DFT results

r²SCAN predicts that AlP (F-43m) with Ge on 6.25% of the Al sites (1.5×10²¹ cm⁻³) (periodic array of neutral dopants, at the undoped r2SCAN lattice, site symmetry -43m) (remark: not checked against measurements) has an average bond length around Ge of 2.396 Å, a magnitude of the Ge off-centring from the lattice site of 0.00 Å and an average first-nearest-neighbor (1NN) distance at the host site prior to substitution of 2.372 Å. r²SCAN predicts that cubic BN (F-43m) with Ge on 1.56% of the N sites (1.3×10²¹ cm⁻³) (periodic array of neutral dopants, at the undoped r2SCAN lattice, site symmetry 3m) (remark: not checked against measurements; another form is close in energy, and other methods may prefer it) has an average bond length around Ge of 1.835 Å, a smallest interatomic separation between Ge and its nearest neighbors (NN) of 1.810 Å, a maximum nearest-neighbor (NN) distance d_max of Ge of 1.908 Å, a magnitude of the Ge off-centring from the lattice site of 0.05 Å, a net magnetisation per impurity atom of 1 Bohr magnetons and an average first-nearest-neighbor (1NN) distance at the host site prior to substitution of 1.563 Å. r²SCAN predicts that MgZnO₂:Ge (Pmc2₁, No. 26) with Ge substituting for 3.12% of the Zn (6.6×10²⁰ cm⁻³) (ordered alloy, periodic array of neutral dopants, at the undoped r2SCAN lattice, site symmetry m) (remark: not checked against measurements; another form is close in energy, and other methods may prefer it) has an average bond length around Ge of 2.151 Å, a smallest interatomic separation between Ge and its nearest neighbors (NN) of 1.954 Å, a maximum nearest-neighbor (NN) distance d_max of Ge of 2.734 Å, a magnitude of the Ge off-centring from the lattice site of 0.12 Å, an average first-nearest-neighbor (1NN) distance at the host site prior to substitution of 1.982 Å and an average linear lattice expansion if the cell were free to relax of 0.129 %.